DFT results

According to r²SCAN+rVV10, CsKSe2 in Pmc21 has a calculated band gap of 1.51 eV.

At the r²SCAN+rVV10 level, BiGaHf$_2$Ti$_4$O$_{16}$ in #13 shows a bulk elastic modulus of 197 GPa.

At the HSE level, MgAl$_2$GeO$_6$ in #146 shows a calculated smallest direct band-gap energy E$_g$,dir of 6.44 eV.

According to r²SCAN, a (001)-oriented LaReIrSi$_2$ surface in #119 has a surface energy per unit area of 1.39 J/m².